amorphous In-Zn mixed oxide with a molar In-to-Zn ratio of 5:1, In atom (neighbours O at 2.12, 2.15, 2.19, 2.20, 2.22 and 2.26 Å; nearest metal Zn at 2.89 Å), defect-free quenched configuration #7 by DFT (r2SCAN) (remark: not checked against measurements; a learned potential made the glass) → initial-state In 1s core-level shift (CLS) from the mean In binding energy in the defect-free film -0.33 eV
bilayer of GaSe-type Ga2SeTe (Se-Ga-Ga-Te from the bottom) on SnSe2 sliding from AbC AbbA to AbC BccB stacking, stacking notation starts at the bottom, capitals mark anions, common in-plane lattice imposed on the layers by optB86b-vdW (remark: not checked against measurements; rough, as the gap is nearly or fully closed; sensitive to the choice of valence shells) → interlayer binding energy (in AbC AbbA stacking) 19.98 meV/Å², energy barrier to sliding out of AbC AbbA stacking 26.03 meV per unit cell, area-normalized sliding barrier for sliding away from AbC AbbA stacking 1.993 meV Å⁻², ΔE_slide out of AbC BccB stacking 13.72 meV per unit cell, peak interlayer shear stress (out of AbC AbbA stacking) 411 MPa
otherwise H-terminated Ge(001)-(2×1), reaction CH3* + H* → CH4(g) (recombinative desorption) at facing atoms of two dimer rows (Ge-CH3 and Ge-H), cell cross-section 2.56 nm² parallel to the surface by transition-state theory on HSE06-D3(BJ)//r2SCAN+rVV10 (remark: r2SCAN+rVV10 missed its lab check on barriers) → log10 k (k in s⁻¹) at 300 °C -7.7, log10 k (k in s⁻¹) at 400 °C -4.6, log10 k (k in s⁻¹) at 500 °C -2.3
a single Cr adatom on monolayer MoTe2 by DFT (PBEsol) (remark: the same calculation in r2SCAN+rVV10 missed its lab check on barriers; a closer site of lower spin may have been missed) → activation energy for adatom hopping along the easiest direction 0.284 eV